When a Ga dangling bond (backed by two As and one O) with Si in place of the Ga near the interface of Al2O3 on cation-terminated In0.5Ga0.5As(001) (0.3 Å into the In0.5Ga0.5As from interface 2, the lower cation-terminated (001) face of In0.5Ga0.5As against Al2O3) is calculated with r2SCAN (remark: one site in one model; one charge is only metastable; the same calculation in HSE06 missed its lab check), the trap energy E_T − E_V for the +1/0 transition, with respect to the In₀.₅Ga₀.₅As valence band is 0.48 eV and the trap energy E_T − E_V for the 0/-1 transition, with respect to the In₀.₅Ga₀.₅As valence band is 1.13 eV.